PtSi (No. 62), copper on the platinum site by r²SCAN + defect scattering theory (remark: not checked against measurements; the crystal distorts easily, so it may depend on the cell) -> Tr(Δρ0)/(3c) (c → 0) 15.7 μΩ cm per at.%
non-crystalline LaAlO3, reaction La-O + NH3 → La-NH2 + H-O of one molecule with one La-O bond, one site picked for a low TS, d(La–O) = 2.79 Å, CN(attacked La) = 6 O, CN(leaving O) = 4 La, ∠La–O–La = 87°, 127°, 130° to the bond by PBE0-D3(BJ) on r²SCAN+rVV10 geometries (remark: a learned potential made the glass; the attacked bond doesn't fully break) -> calculated transition-state band gap at Γ 6.13 eV, calculated Eg (supercell, Γ, product state) 6.09 eV
He + Hg system (two neutral atoms in free space), CM-frame energies, classical scattering off the repulsive wall of the lowest electronic state found by scalar-relativistic MP2 (remark: not checked against measurements) -> momentum-transfer cross section at 100 eV 1.86 Å², momentum-transfer cross section at 300 eV 0.958 Å², momentum-transfer cross section at 1000 eV 0.415 Å², momentum-transfer cross section at 3000 eV 0.165 Å²
pristine Ru(0001), reaction [CH3O3S]* + HfCl4 → Cl* + [CH3O3S]HfCl3* at a full inhibitor layer of methanesulfonic acid (bound by MeSO3H → CH3SO3* + ½ H2; 5.7 per nm²), supercell area of 1.57 nm² by optB88-vdW//r²SCAN+rVV10 (remark: not checked against measurements; the top may be a constrained point on the way into the layer) -> ETS − E(separated reactants) -0.20 eV
free-standing (0001) film of 4 cation layers cut from layered hexagonal (P63/mmc) GaN, 3.3 x 3.3 x 4.7 Å reference cell for hkl, uncovered surfaces by r²SCAN+rVV10 (remark: not checked against measurements; the k-mesh can miss a band edge) -> EA (bulk band edge, higher-vacuum-level surface) 3.18 eV, bulk-based EA of the surface with the lower E_vac 3.15 eV
β-Ga2O3, complex of nitrogen on the oxygen site and a vacant oxygen site, minimum-energy configuration at every charge state by DD-r²SCAN (remark: not checked against measurements) -> relaxation volume for q = +1, EF at the VBM 7.0 Å3, defect relaxation volume in charge state +1 at EF = E_CBM 14.2 Å3, strain derivative of the defect formation energy, dE_f/dε, for biaxial tension in the (001) plane, q = +1, EF at the VBM -66 meV/%, first derivative of the defect formation energy with respect to tensile strain, [100] uniaxial stress, q = +1, Fermi level pinned at the top of the valence band -4 meV/%
InGaZnO4 (No. 10), manganese on the gallium site, Ga and Zn ordered in rows, charge 0, spin 2, about Cs symmetry, nucleus: In with 6 O at 2.15 to 2.27 Å, 3.66 Å from the atom with the most spin by r²SCAN on HSE06 geometries -> ¹¹⁵In nuclear quadrupole coupling constant 206 MHz, Voronoi atomic spin population ρ 0.003 electrons
Al3Ti (No. 139), free-standing 0.23 nm thick (112) film, D022 structure, 1 atomic layer by RPBE on rescaled r²SCAN geometries (remark: this method missed its lab check on elements' work functions) -> workfunction ϕ 4.08 eV
hydroxylated (101) face of α-cristobalite (SiO2) bearing 4.9 Q³ silanols per nm², etch step (*O)2Si(OH)2 + H2O(g) + NH3(g) → (*O)Si(OH)3 + *OH + NH3(g) (H2O breaking the Si-O back bond, with NH3 as the proton's relay; once the site has reacted with 1 H2O), in-plane cell area of 1.63 nm² by r²SCAN+rVV10 -> ΔZPE for co-adsorption of both molecules prior to reaction 0.22 eV, ZPVE term in ΔEr (sep. reactants → sep. products) 0.12 eV
amorphous HfO2 with 6.7 OH per nm², reaction C3H9OSi* + H2O → C3H10OSi + OH* at a full inhibitor layer of hexamethyldisilazane (bound by SiMe3(NHSiMe3) + H* → SiC3H9* + SiC3H11N; 2.5 per nm²), 1.19 nm² cell, gas at 10 Pa by transition-state theory on rev-vdW-DF2//r²SCAN+rVV10 (remark: r2SCAN+rVV10 missed its lab check on layers' densities and losses; one patch of a glass that a learned potential made) -> log10 of net reaction events per site per second at 150 °C, disregarding competing reactions -0.9, log10 of net reaction events per site per second at 250 °C, disregarding competing reactions -0.7, log10 of net reaction events per site per second at 350 °C, disregarding competing reactions -0.5, log10 of net reaction events per site per second at 450 °C, disregarding competing reactions -0.4
non-crystalline ZrO2, one H2 molecule by r²SCAN+rVV10 (remark: not checked against measurements; a learned potential made the glass; for the intact gas, which may also react with the glass) -> solution energy E_sol at the lowest-energy site (gas-phase reference, negative = bound, median over 5 simulation cells) 0.08 eV, energy of solution from the free gas into the most stable site, zero-point energy included (negative if bound, median of 5 simulation cells) 0.22 eV
gas-phase dissociation SeH(OMe)⁺ → Se(OMe)⁺ + H by ωB97M-V//ωB97X-D3(BJ) (remark: not checked against measurements) -> D(0 K) 2.98 eV